monoclinic SnGeBi4Te8 in P2/m
functional: hybrid DFT (HSE06)
calculated smallest valence-to-conduction band gap at the same k-point: 0.943 eV
directionally averaged hole effective mass (harmonic mean): 0.322 m₀

monoclinic Cs2SrSn2Se4 in C2/m
functional: hybrid DFT (HSE06)
calculated smallest valence-to-conduction band gap at the same k-point: 1.325 eV
directionally averaged hole effective mass (harmonic mean): 0.575 m₀

monoclinic Y2OBr2 in C2/m, free-standing 2D crystal, 2 layers
functional: HSE06+D3(BJ)
calculated smallest valence-to-conduction band gap at the same k-point: 0.545 eV

orthorhombic SrCuS2 (001) surface in Cmcm, 4.5 Å film
functional: DFT (PBEsol)
calculated smallest valence-to-conduction band gap at the same k-point: 0.405 eV

monoclinic W2S2SeTe in Cm, free-standing 2D crystal, 1 layer
functional: MS-B86bl
calculated smallest valence-to-conduction band gap at the same k-point: 1.591 eV

MgZn2S3 in Imm2, (010) surface, 11.6 Å film
functional: sX-LDA
calculated smallest valence-to-conduction band gap at the same k-point: 3.414 eV

orthorhombic Hg2Zn3Se5 in Imm2
functional: DFT (r2SCAN)
calculated smallest valence-to-conduction band gap at the same k-point: 0.604 eV

orthorhombic KNa2P (100) surface in Pmmn, 4.9 Å film
functional: DFT (r2SCAN)
calculated smallest valence-to-conduction band gap at the same k-point: 0.598 eV

rhombohedral ZnAlAsSe in R3m
functional: DFT (PBEsol)
calculated smallest valence-to-conduction band gap at the same k-point: 1.327 eV

AgPbAsS3 in P21/c
functional: hybrid DFT (HSE06)
calculated smallest valence-to-conduction band gap at the same k-point: 2.061 eV

rhombohedral Ba2AuP in R3m
functional: DFT-LDA
calculated smallest valence-to-conduction band gap at the same k-point: 0.966 eV

monoclinic Sn2S2SeTe in Pm, free-standing 2D crystal, 1 layer
functional: HSE12
calculated smallest valence-to-conduction band gap at the same k-point: 0.797 eV